formula & space group & system & theory & conduction-band effective mass [m_0] \\
\hline
GaBO$_2$Se & Ima2, #46 & - & PBE+D3(BJ) & 0.36 \\
Tl2TeCl6 & Fm-3m & +1% uniaxial strain along [001] & GLLB-SC & 0.51 \\
BAlAsSb & R3m, #160 & - & rSCAN & 0.33 \\
CdMg$_4$O$_5$ & I$\bar{4}$m2, #119 & (001) plane strained biaxially by -2.4%, remaining dimensions unchanged & SCAN & 0.42 \\
W4S7Te & Cm & -0.8% uniaxial strain along [100] & vdW-DF2 & 0.55 \\
Sb$_2$SeTe$_2$ & - & freestanding sheet, ε$_{xx}$ = +1.5%, other strain components zero, x ∥ shortest lattice vector & r2SCAN & 0.12 \\
BeSO$_4$ & I$\bar{4}$, #82 & - & PBEsol & 0.61 \\
La$_2$ZnO$_4$ & Cmce, #64 & - & PBEsol & 1.23 \\